With PBEsol ΔSCF on r²SCAN+rVV10 geometries, we obtain for a surface Mo atom (bonded to O and 10 Mo, and to F of the adsorbate; 1.1 Å below the adsorbate-free surface's top heavy atom) beside intact adsorbed SiF4 on Mo(110)-(2×1) with 0.5 ML of O in threefold hollow sites (adsorbed at a surface density of 0.89 × 10¹⁴ per cm²) (remark: its lab check passed, but had no case like this; partly dissociated, with a bond stretched by over 18%; at best metastable, as a reacted form is lower) a core-level Mo 3d5/2 binding energy (from the Fermi level, calibrated to one measured line) of 228.16 eV and a core-level Mo 3d5/2 binding-energy shift (relative to the substrate's own line) of 0.27 eV.